* MnGaSe2I (P2/m): DFT-PBEsol (remark: not the ground state) formation energy from the elements -0.2 eV/atom